Simulation summary

CaPd7 (Fm-3m), neutral Ca vacancy (V_Ca), 32-atom cell, Pd-rich by r2SCAN+SOC => formation energy 0.97 eV
MoCr4Pt (F-43m), neutral H interstitial, 24-atom cell, from the pure elements by HSE (remark: doubtful: it includes the strain energy of another functional's geometry) => formation energy 0.11 eV
TiTaNi2Si2 (Amm2), neutral Si vacancy (V_Si) (14-fold site), 24-atom cell, from the pure elements by HSE (remark: doubtful: it includes the strain energy of another functional's geometry) => formation energy 2.06 eV
Hg6S2Se3Te (P-4m2), neutral Hg vacancy (V_Hg) (site 2 of 3), 24-atom cell, from the pure elements by r²SCAN => formation energy 0.88 eV
LaAgIn5 (P4/mmm), neutral La-on-Ag antisite defect (La_Ag), 28-atom cell, from the pure elements by r2SCAN+SOC (remark: doubtful: it includes the strain energy of another functional's geometry) => formation energy 1.70 eV
Mg2FeRh4Ge (P4/mmm), neutral Rh-on-Mg antisite defect (Rh_Mg) (site 1 of 2), 32-atom cell, from the pure elements by PET-OMat-S (machine-learned potential) => formation energy 1.87 eV
Y2Ni4AuAs3 (P-4m2), neutral Y vacancy, 30-atom cell, from the pure elements by SevenNet-0 (machine-learned potential) => formation energy 3.57 eV
Ta3NbCo8 (P-4m2), neutral Ta vacancy (V_Ta) (next to 12 Co, 2 Nb and 2 Ta), 24-atom cell, from the pure elements by r2SCAN+rVV10 (remark: doubtful: it includes the strain energy of another functional's geometry) => formation energy 2.81 eV